{"formula": "ZnRbP", "sg": "No. 194", "case": "(11-20) surface plane, film thickness 4.1 Å", "xc": "LDA", "valence band maximum below the vacuum level [eV]": 2.75}
{"formula": "Mg2BaP2O8", "sg": "No. 147", "case": "(10-11) surface plane, film thickness 12.0 Å", "xc": "r2SCAN", "valence band maximum below the vacuum level [eV]": 6.57}
{"formula": "NbNaK2Se4", "sg": "No. 121", "case": "(100) surface plane, film thickness 12.0 Å", "xc": "r2SCAN", "valence band maximum below the vacuum level [eV]": 5.86}
{"formula": "MoCs2OF5", "case": "(100)-oriented slab, t_film ≈ 10 Å, surface ∥ parent {110}_cubic", "xc": "SOGGA", "valence band maximum below the vacuum level [eV]": 4.16}
{"formula": "MoWS3Se", "case": "neutral S-on-W antisite defect in a sheet, supercell of 36 atoms", "xc": "r2SCAN+SOC", "remark": "doubtful", "valence band maximum below the vacuum level [eV]": 5.58}
{"formula": "Cu2GeS2Se", "sg": "No. 44", "case": "(010) surface plane, film thickness 22.4 Å", "xc": "r2SCAN", "valence band maximum below the vacuum level [eV]": 4.69}
{"formula": "K3InBr4", "sg": "I4/mmm", "case": "(100) surface, 6.5 Å film", "xc": "HSE06", "valence band maximum below the vacuum level [eV]": 5.22}
{"formula": "Sb6Se4Te5", "sg": "No. 12", "case": "ultrathin sheet, 2 layers thick", "xc": "r2SCAN+D3(BJ)", "valence band maximum below the vacuum level [eV]": 4.88}
{"formula": "Zn3HgTe4", "sg": "No. 8", "case": "(010) surface plane, film thickness 4.4 Å", "xc": "PBEsol+D3(BJ)", "valence band maximum below the vacuum level [eV]": 5.37}
{"formula": "HgC4N2H4Br2", "sg": "C2/m", "case": "(100) surface, 11.9 Å film", "xc": "r2SCAN", "valence band maximum below the vacuum level [eV]": 6.04}
{"formula": "AlCuSSe", "sg": "No. 9", "case": "(010) surface plane, film thickness 11.5 Å", "xc": "HSE06", "valence band maximum below the vacuum level [eV]": 6.26}
{"formula": "AlIn2Se3", "sg": "P1", "case": "sheet, 1 layer", "xc": "r2SCAN+rVV10", "valence band maximum below the vacuum level [eV]": 6.22}
{"formula": "HgAg2I4", "sg": "No. 121", "case": "(101) surface plane, film thickness 17.0 Å", "xc": "r2SCAN", "valence band maximum below the vacuum level [eV]": 6.15}
{"formula": "Mo2S3Te", "sg": "No. 12", "case": "ultrathin sheet, 1 ML", "xc": "rVV10", "remark": "doubtful", "valence band maximum below the vacuum level [eV]": 5.10}
{"formula": "CdMgTe2", "sg": "No. 160", "case": "(11-20) surface plane, film thickness 9.2 Å", "xc": "r2SCAN", "valence band maximum below the vacuum level [eV]": 5.81}
{"formula": "BiNa2Fr", "case": "(010)-oriented slab, slab thickness of about 8 Å, indexed in the ordered cell, Na atoms nearest the surface replaced with Li", "xc": "TASK", "valence band maximum below the vacuum level [eV]": 3.01}
{"formula": "YbVO4", "sg": "I41/amd", "case": "(110) surface, 4.9 Å film", "xc": "PBEsol", "valence band maximum below the vacuum level [eV]": 7.20}
{"formula": "TlLiSe2", "sg": "No. 122", "case": "(110) surface plane, film thickness 8.4 Å", "xc": "WC", "valence band maximum below the vacuum level [eV]": 5.88}
{"formula": "wolframite-type TaScO4", "sg": "No. 13", "case": "(110) surface plane, film thickness 11.0 Å", "xc": "TASK", "valence band maximum below the vacuum level [eV]": 6.63}
{"formula": "Sr2RaF6", "sg": "No. 139", "case": "(100) surface plane, film thickness 8.4 Å", "xc": "r2SCAN+rVV10", "valence band maximum below the vacuum level [eV]": 6.78}
{"formula": "AgCaAsO4", "sg": "No. 82", "case": "(100) surface plane, film thickness 13.9 Å", "xc": "rMS-RPBEl", "valence band maximum below the vacuum level [eV]": 5.42}
{"formula": "Ga5N2PAs2", "sg": "No. 160", "case": "(11-20) surface plane, film thickness 5.5 Å", "xc": "HSEsol", "remark": "doubtful: the cell's symmetry or starting geometry may have kept it from a lower structure", "valence band maximum below the vacuum level [eV]": 5.58}
{"formula": "In3Ga2PSb4", "sg": "Imm2", "case": "(010) surface, 8.8 Å film", "xc": "HSE06", "valence band maximum below the vacuum level [eV]": 4.78}
{"formula": "AuKS3", "sg": "No. 15", "case": "(001) surface plane, film thickness 3.4 Å", "xc": "HISS", "valence band maximum below the vacuum level [eV]": 5.87}
{"formula": "ZnHgSe2", "sg": "No. 122", "case": "(110) surface plane, film thickness 4.2 Å", "xc": "HLE16", "valence band maximum below the vacuum level [eV]": 7.25}
{"formula": "PbBiO2F", "sg": "P21/m", "case": "(001) surface, 14.4 Å film", "xc": "LDA", "valence band maximum below the vacuum level [eV]": 4.94}
{"formula": "Rb2PdH2", "sg": "I4/mmm", "case": "(001) surface, 12.7 Å film", "xc": "r2SCAN+rVV10+SOC", "valence band maximum below the vacuum level [eV]": 1.87}
{"formula": "CaSiN2", "sg": "I-42d", "case": "(110) surface, 3.7 Å film", "xc": "HSEsol", "valence band maximum below the vacuum level [eV]": 4.87}
{"formula": "BaTeI", "sg": "Immm", "case": "(010) surface, 6.5 Å film", "xc": "PBEsol", "valence band maximum below the vacuum level [eV]": 5.05}
{"formula": "KInS", "sg": "Cmcm", "case": "(001) surface, 6.0 Å film", "xc": "HSE06", "valence band maximum below the vacuum level [eV]": 4.18}
{"formula": "Rb2TiCl4Br2", "sg": "I4/mmm", "case": "(100) surface, 7.1 Å film", "xc": "r2SCAN+D3(BJ)-ATM", "valence band maximum below the vacuum level [eV]": 7.07}
{"formula": "Ga2InBAs4", "sg": "No. 8", "case": "(010) surface plane, film thickness 5.9 Å", "xc": "PBEsol", "valence band maximum below the vacuum level [eV]": 5.03}